DFT results

Task: estimate the HSE06@PBE result for Be2Cd4Se3Te3 in P3m1.
Answer: computed energy band gap 1.09 eV

Q: What does r2SCAN meta-GGA give for wurtzite InSb (remark: doubtful: so small a gap may close between the k-points)?
A: The computed energy band gap is 0.05 eV.
Measurements on InSb (zincblende, F-43m) find a band gap of 0.17 eV (300 K).

Task: estimate the HSE06 hybrid DFT result for NaLaTi2O6 in Fm-3m (on the lattice of NaLaHf2O6).
Answer: computed energy band gap 2.83 eV

Task: estimate the DFT (PBEsol) result for diamond cubic Si in No. 227.
Answer: computed energy band gap 0.50 eV
In experiments on it, the band gap is 1.11 eV (cubic).

Q: What does r2SCAN+rVV10 give for B2O3 in R-3c (+3% biaxial strain in the (0001) plane)?
A: The computed energy band gap is 5.03 eV.
Measurements on unstrained B2O3 (amorphous) find an optical gap of 7.2 eV.

Task: estimate the PBE0@PBE result for HgMgSeTe in No. 160 (+4.5% shear strain between [11-20] and [0001]).
Answer: computed energy band gap 1.64 eV

Task: estimate the HSE06@PBE result for h-BN in P63/mmc (at 0.5 GPa).
Answer: computed energy band gap 4.70 eV
In the lab, BN (hexagonal, P63/mmc) at ambient pressure shows a band gap of 6.4 eV (approximate).

Task: estimate the DFT-LDA result for Sr$_4$MoWCr$_2$O$_{12}$ in No. 139 (remark: not the ground state).
Answer: computed energy band gap 0.00 eV

Q: What does PBE0 give for cubic perovskite PbTiO$_3$ (started as Pm-3m)?
A: The computed energy band gap is 3.46 eV.

Task: estimate the HSE06@PBE result for Ag$_2$TaNbO$_6$ in No. 225.
Answer: computed energy band gap 3.38 eV

Task: estimate the PBE+U result for crednerite CuMnO$_2$ (+5.4% shear strain between [001] and [010]) (remark: not the ground state).
Answer: computed energy band gap 0.73 eV

Task: estimate the HSE06@PBE result for theta-Al2O3 in C2/m (at 10 GPa).
Answer: computed energy band gap 6.83 eV
Experimentally, Al2O3 (θ, C2/m) at ambient pressure has a band gap of 7.4 eV.

Task: estimate the r2SCAN meta-GGA result for YSc$_2$Ga$_2$N$_5$ in No. 44 (+1.6% uniaxial strain along [001]).
Answer: computed energy band gap 1.23 eV

Task: estimate the r2SCAN meta-GGA result for CrReS$_6$ in No. 83 (at 10 GPa).
Answer: computed energy band gap 0.00 eV

Q: What does r2SCAN meta-GGA give for Mn$_2$SSe in No. 166 (spins alternating (0001) planes)?
A: The computed energy band gap is 1.42 eV.

Q: What does HSE06 hybrid DFT give for Ge$_2$Si in No. 156?
A: The computed energy band gap is 1.08 eV.